Calculated properties

- Ir/Cu(100), single adatom at a close-packed step: r2SCAN+rVV10 (remark: this method missed its lab check on metal adatoms; one such structure, met by chance) adsorption energy relative to the gas-phase atom after incorporation into or restructuring of the surface -6.385 eV
- isolated Rh adatom at an Si-alloyed A-type step edge on Rh(111) (Si in alternate edge sites): GGA-PBEsol (remark: the same calculation in r2SCAN+rVV10 missed its lab check on metal adatoms; the added element's arrangement is assumed; one such structure, met by chance) adsorption energy relative to the gas-phase atom after incorporation into or restructuring of the surface -6.770 eV
- Ir adatom on bare InAs(110): r2SCAN+rVV10 (remark: this method missed its lab check on metal adatoms; one such structure, met by chance) adsorption energy relative to the gas-phase atom after incorporation into or restructuring of the surface -5.700 eV
- adsorbed Cu monomer on clean NiSi(010) (Miller indices referred to the Pnma cell with shortest edge b): r2SCAN+rVV10 (remark: this method missed its lab check on metal adatoms; the thin slab distorts; the surface is metastable, as it has a lower form; one such structure, met by chance) adsorption energy relative to the gas-phase atom after incorporation into or restructuring of the surface -4.429 eV
- single C adatom on clean tetragonal W2N(001) (β-Mo2N structure): rev-vdW-DF2 (remark: not checked against measurements; the surface is metastable, as it has a lower form; one such structure, met by chance) adsorption energy relative to the gas-phase atom after incorporation into or restructuring of the surface -8.155 eV
- a single W adatom on one layer of pseudomorphic Ag on Ru(0001): r2SCAN+rVV10 (remark: this method missed its lab check on metal adatoms; the added element's arrangement is assumed; one such structure, met by chance) adsorption energy relative to the gas-phase atom after incorporation into or restructuring of the surface -5.460 eV
- lone Co adatom on F/Si(111) with every first-layer Si atom bearing one F: r2SCAN+rVV10 (remark: this method missed its lab check on metal adatoms; an idealized termination; one such structure, met by chance) adsorption energy relative to the gas-phase atom after incorporation into or restructuring of the surface -3.330 eV